Within r2SCAN-D4/SMD//B3LYP-D4, the aqueous oxidation of the Ge-Ge bond of Ge(SiH3)2(OH)-GeH3 (a cluster model of SiGe) by HO2⁻ (concerted oxidation with 3 additional explicit waters, etchant concentration 1 mol L⁻¹) (remark: this method missed its lab check; the change with temperature is unreliable; ωB97M-V's barriers for Ge and SiGe are far above those from measured etch rates) is found to have a per-bond log10 TST rate (rate in s⁻¹) for 1 M etchant at T = 80 °C of 6.1. an isolated pair of neutral Ni and Ge atoms (lowest electronic state found, relative to the separate atoms) was studied in scalar-relativistic r2SCAN (remark: not checked against measurements), where its interaction energy at a separation of 0.25 Å equals 9273.2 eV, its interaction energy at a separation of 0.3 Å equals 6059.6 eV, its interaction energy at a separation of 0.35 Å equals 4100.6 eV, its interaction energy at a separation of 0.4 Å equals 2760.2 eV, its interaction energy at a separation of 0.45 Å equals 1919.5 eV and its interaction energy at a separation of 0.5 Å equals 1380.9 eV. Within rev-vdW-DF2, Sc substituting for one Mo atom in the first layer of the Mo(110) surface is found to have a vertical position of Sc above the clean surface's outermost atoms of 0.37 Å, a shift of Sc from its lattice site of 0.37 Å, a shortest Sc–Mo distance of 2.87 Å, a Bader charge on Sc of 1.19 e and a largest shift in a host atom's position of 0.12 Å. Tricarbonyl(1,3-cyclohexadiene)ruthenium adsorbed on a full inhibitor layer of aniline (bound by aniline → C6H6N* + ½ H2; 1.9 per nm²), less one molecule per cell, on bare ruthenium(0001) (lateral cell area: 1.57 nm²) was studied in transition-state theory on r2SCAN+rVV10 (remark: not checked against measurements; with estimated vibrations), where its Arrhenius activation energy for molecular desorption (250 °C) equals 4.52 eV, its log10 of the desorption prefactor of the molecularly adsorbed species in s⁻¹ at 250 °C equals 20.9, its base-10 logarithm of the rate constant for desorption of the intact molecule in s⁻¹ at 150 °C equals -32.9, its base-10 logarithm of the rate constant for desorption of the intact molecule in s⁻¹ at 250 °C equals -22.6 and its base-10 logarithm of the rate constant for desorption of the intact molecule in s⁻¹ at 350 °C equals -15.7. Within HSE06 ΔSCF on r2SCAN+rVV10 geometries, a Hf atom (in Cl3HHfInO2; bonded to O and 3 Cl, and to O of the surface) of the adsorbed product of the step In-O-H* + HfCl4 → In-O-HfCl3* + HCl (earlier: InMe3 binds at O-H and loses Me as CH4, then H2O replaces the grafted group's Me with OH, releasing CH4 (twice)) on α-cristobalite SiO2(101) with 4.9 single silanols per nm² (coverage 0.61 per nm²) (remark: its lab check passed, but had no case like this; its calibration, in a metal, may not carry over; the product may have lower forms; less sure for a transition metal in a compound) is found to have a Hf 4f7/2 core-level binding energy (CLBE, from the surface's pre-adsorption vacuum level, aligned to one measured peak) of 22.81 eV. Within DFT-r2SCAN, wurtzite AlN with 8.33% In on the cation sublattice (uniform switching path through layered-hexagonal, (0001) film, ε_biax = +1%, one quasirandom Al44In4N48 cell) (remark: the same calculation in r2SCAN+rVV10 missed its lab check; real films switch at far lower fields) is found to have an intrinsic coercive field from the maximum slope of the switching path, forward of 35.7 MV/cm and an E_c,int from the path's maximum slope, backward direction of 35.6 MV/cm. NH2NH* dissociation to NH2N* + H* at the (211) surface of iridium was studied in rev-vdW-DF2 (remark: this method missed its lab check), where its forward activation barrier from the adsorbed reactant equals 1.16 eV. A Zn atom (with a share of the trapped electrons; neighbours O at 1.96, 2.02 and 2.09 Å; nearest metal Zn at 2.55 Å; 1.59 Å from the defect) at an O vacancy (charge 0; the missing O was bonded to 1 Ga and 3 Zn; nearest metals Zn at 1.5 Å, Zn at 1.6 Å, Zn at 1.6 Å, Ga at 2.7 Å and In at 3.5 Å) in non-crystalline In–Ga–Zn oxide with [In]:[Ga]:[Zn] = 1:2:1 was studied in HSE06 on r2SCAN geometries (remark: such values missed their lab check; a learned potential made the glass), where its C_Q(⁶⁷Zn) equals 20.3 MHz and its quadrupolar asymmetry parameter η_Q equals 0.36. the VAl3 (211) surface (I4/mmm, tetragonal) (outer planes as cut: V/Al/Al/Al at depths of 0.0/0.4/0.8/1.2 Å, axes: 3.8 × 3.8 × 8.3 Å) was studied in RPBE//rev-vdW-DF2 (remark: not checked against measurements), where its vacuum work function equals 3.81 eV. zinc blende Ga0.75Sc0.25N with Al on 16.7% of the cation sites (stress-free, one quasi-random Ga28Sc12Al8N48 cell) was studied in r2SCAN+rVV10, where its average Bader charge of Ga equals 1.62 e, its average Bader charge of Sc equals 1.88 e, its average Bader charge of Al equals 2.49 e and its average Bader charge of N equals -1.83 e. Within LAK on r2SCAN geometries, an O atom (bonded to 1 In, 2 Ga and 1 Zn at 1.94 to 2.10 Å) in non-crystalline In–Ga–Zn oxide with [In]:[Ga]:[Zn] = 1:3:2 (defect-free, melt-quenched sample 3) (remark: such values missed their lab check; a learned potential made the glass) is found to have a ¹⁷O quadrupole coupling constant (C_Q) of -1.68 MHz. Within PW6B95-D3(BJ)//ωB97X-D3(BJ), the gas-phase protolysis Pt(acac)2 + N2H4 → Pt(NH2NH)(acac) + Hacac (Hacac: acetylacetone (enol), acac: acetylacetonate) (remark: the same calculation in ωB97M-V missed its lab check on transition metals' reaction enthalpies) is found to have a ΔH_rxn at 298 K of 65.0 kJ/mol.